{"formula": "BaZrAs2O8", "sg": "#12", "case": "As-site Ge (GeAs), substitution level 1/8", "xc": "DFT-PBEsol", "M_tot per cell [μ_B]": 1, "maximum site-projected spin moment [μ_B]": 0.495}
{"formula": "Na2ScSbTe4", "sg": "#10", "xc": "DD-PBE0", "computed widest band gap in the vicinity of the Fermi level [eV]": 1.374, "computed HOMO-LUMO energy gap ΔEHL [eV]": 1.374}
{"formula": "Rh3Co4", "sg": "#160", "xc": "DFT-PBEsol", "remark": "without LO-TO splitting", "highest-frequency Γ mode without LO–TO splitting [cm⁻¹]": 282}
{"formula": "CeCo2P2", "sg": "#139", "case": "neutral missing Co atom (VCo), 25-atom supercell, referenced to the pure elements", "xc": "PET-OMat-S (machine-learned potential)", "E_f [eV]": 0.80}
{"formula": "pyrochlore In2Si2O7", "case": "Si-site Cu (CuSi), substitution level 1/8", "xc": "DFT-PBEsol", "M_tot per cell [μ_B]": 1, "maximum site-projected spin moment [μ_B]": 0.471}
{"formula": "(100) Ta4Nb5 surface", "sg": "#139", "case": "19.7 Å thick film", "xc": "DFT-PBEsol", "surface energy per unit area [J/m²]": 2.70}
{"formula": "Ba2UNiO6", "sg": "#225", "case": "neutral Li in an interstitial position (Li_i), 40-atom supercell", "xc": "PBEsol+SOC", "remark": "doubtful: the moment doesn't fit the electron count, so bands are partly filled on this k-mesh", "computed widest band gap in the vicinity of the Fermi level [eV]": 0.733, "computed HOMO-LUMO energy gap ΔEHL [eV]": 0.000}
{"formula": "Mg3RuRh2Sn3", "sg": "P-62m", "xc": "DFT-r2SCAN", "length of lattice vector a [angstrom]": 7.539, "lattice parameter c [angstrom]": 3.272, "D_calc [g/cc]": 7.587, "average nearest-neighbour interatomic distance [angstrom]": 2.757, "shortest interatomic distance [angstrom]": 2.705}